Within r2SCAN on r2SCAN+rVV10 geometries, a substrate-free Hf0.5Zr0.5O2 film with a thickness of 8 cation layers, cut parallel to the (111) plane of the polar Pca21 crystal (polar axis c, Hf and Zr in alternate planes, with 4 × (O replaced by 2 F) on each face per 45 Å² cell) (remark: not checked against measurements) is found to have a vacuum level at the polarization's positive face minus that at its negative face of -1.93 eV.